| Compound | Symmetry | System | Method | Result |
|---|---|---|---|---|
| orthorhombic Bi₂O₃ (bismuth oxide) | #60 | (010) facet, film thickness 7.8 Å | HSE06 | mean distance to the closest neighbouring atom 2.099 angstrom; separation of the film's two opposite outermost atomic planes 7.608 angstrom; shortest interatomic distance 2.046 angstrom |
| tetragonal CaCuPtGe₂ | #119 | (100) facet, film thickness 6.3 Å | r2SCAN | mean distance to the closest neighbouring atom 2.544 angstrom; separation of the film's two opposite outermost atomic planes 4.778 angstrom; shortest interatomic distance 2.379 angstrom |
| GaSe2 | P-1 | sheet, 4 layers | HSE06+D3 | mean distance to the closest neighbouring atom 2.378 angstrom; vertical height h between the lowest and highest atoms 19.05 angstrom; mean interlayer distance 5.374 angstrom |
| monoclinic CoGe₂ (cobalt digermanide) | #12 | (100) facet, film thickness 10.8 Å | r2SCAN | mean distance to the closest neighbouring atom 2.390 angstrom; separation of the film's two opposite outermost atomic planes 9.046 angstrom; shortest interatomic distance 2.337 angstrom |
| Zr2In | C2/m | (100) surface, 11.5 Å film | r2SCAN | mean distance to the closest neighbouring atom 3.062 angstrom; separation of the film's two opposite outermost atomic planes 10.67 angstrom; shortest interatomic distance 3.032 angstrom |
| cubic MnCoPtAl | #216 | (110) facet, film thickness 6.3 Å | r2SCAN | mean distance to the closest neighbouring atom 2.534 angstrom; separation of the film's two opposite outermost atomic planes 4.458 angstrom; shortest interatomic distance 2.464 angstrom |
| tetragonal Sc₂Ti₂CBi₂ | #139 | (001) facet, film thickness 22.3 Å | r2SCAN | mean distance to the closest neighbouring atom 2.425 angstrom; separation of the film's two opposite outermost atomic planes 19.66 angstrom; shortest interatomic distance 2.136 angstrom |
| Hf₂Co₆B | - | (111) thin film, ~9 Å thick, indexed on the ordered crystal's axes, outermost Co replaced by Fe | PBEsol | mean distance to the closest neighbouring atom 2.099 angstrom; vertical height h between the lowest and highest atoms 6.594 angstrom; nearest-neighbour distance from a substitution site to the rest of the slab 1.982 angstrom |
| hexagonal ScCo₂ | #194 | (101̄0) facet, film thickness 4.1 Å | r2SCAN | mean distance to the closest neighbouring atom 2.423 angstrom; separation of the film's two opposite outermost atomic planes 3.343 angstrom; shortest interatomic distance 2.263 angstrom |
| tetragonal Nb₂WSi₂ | #127 | (100) facet, film thickness 6.6 Å | r2SCAN | mean distance to the closest neighbouring atom 2.523 angstrom; separation of the film's two opposite outermost atomic planes 5.244 angstrom; shortest interatomic distance 2.461 angstrom |
| cubic TiRh₃ | #221 | (111) facet, film thickness 11.0 Å | r2SCAN | mean distance to the closest neighbouring atom 2.615 angstrom; separation of the film's two opposite outermost atomic planes 8.734 angstrom; shortest interatomic distance 2.554 angstrom |
| rhombohedral Bi₂S₂Te | #160 | two-dimensional (2D) nanosheet, 1-layer | HSE06+D3 | mean distance to the closest neighbouring atom 2.882 angstrom; vertical height h between the lowest and highest atoms 6.790 angstrom; cell parameter a 4.113 angstrom |
| Sr3Au2Ga4 | C2/m | (110) surface, 8.3 Å film | r2SCAN | mean distance to the closest neighbouring atom 2.760 angstrom; separation of the film's two opposite outermost atomic planes 6.984 angstrom; shortest interatomic distance 2.550 angstrom |
| hexagonal CaC₁₂ | #191 | two-dimensional (2D) nanosheet, 1-layer | r2SCAN+D3(BJ) | mean distance to the closest neighbouring atom 1.527 angstrom; vertical height h between the lowest and highest atoms 4.606 angstrom; cell parameter a 4.286 angstrom |
| tetragonal Pd₇AlGe₂ | #139 | (100) facet, film thickness 6.0 Å | r2SCAN | mean distance to the closest neighbouring atom 2.527 angstrom; separation of the film's two opposite outermost atomic planes 4.153 angstrom; shortest interatomic distance 2.443 angstrom |
| hexagonal TiPo | #194 | (101̄0) facet, film thickness 6.5 Å | r2SCAN | mean distance to the closest neighbouring atom 2.892 angstrom; separation of the film's two opposite outermost atomic planes 5.277 angstrom; shortest interatomic distance 2.888 angstrom |
| SnAu | - | (110) film, about 15 Å thick, with In for the outermost Sn | PBEsol | mean distance to the closest neighbouring atom 2.969 angstrom; vertical height h between the lowest and highest atoms 12.44 angstrom; nearest-neighbour distance from a substitution site to the rest of the slab 3.023 angstrom |
| tetragonal La₂YNi₂B₂N₃ | #139 | (100) facet, film thickness 5.5 Å | r2SCAN | mean distance to the closest neighbouring atom 1.927 angstrom; separation of the film's two opposite outermost atomic planes 3.716 angstrom; shortest interatomic distance 1.364 angstrom |
| anti-K2NiF4-type K₄OBr₂ | - | (100) facet, film thickness 7.7 Å | HSE06 | mean distance to the closest neighbouring atom 2.785 angstrom; separation of the film's two opposite outermost atomic planes 5.713 angstrom; shortest interatomic distance 2.532 angstrom |
| Y2SiSe | I41/amd | (110) surface, 8.1 Å film | r2SCAN | mean distance to the closest neighbouring atom 2.805 angstrom; separation of the film's two opposite outermost atomic planes 6.330 angstrom; shortest interatomic distance 2.746 angstrom |
| Rb2TaF2Br4 | C2/m | (110) surface, 11.9 Å film | r2SCAN | mean distance to the closest neighbouring atom 2.470 angstrom; separation of the film's two opposite outermost atomic planes 9.612 angstrom; shortest interatomic distance 1.915 angstrom |
| tetragonal Tl₂CdGeS₄ | #121 | (100) facet, film thickness 7.7 Å | HSE06 | mean distance to the closest neighbouring atom 2.490 angstrom; separation of the film's two opposite outermost atomic planes 6.475 angstrom; shortest interatomic distance 2.202 angstrom |
| Ta5Mo4 | I4/mmm | (100) surface, 19.3 Å film | r2SCAN | mean distance to the closest neighbouring atom 2.718 angstrom; separation of the film's two opposite outermost atomic planes 17.86 angstrom; shortest interatomic distance 2.564 angstrom |
| As | P-3m1 | sheet, 2 layers | r2SCAN+D3(BJ) | mean distance to the closest neighbouring atom 2.474 angstrom; vertical height h between the lowest and highest atoms 6.020 angstrom; mean interlayer distance 4.650 angstrom |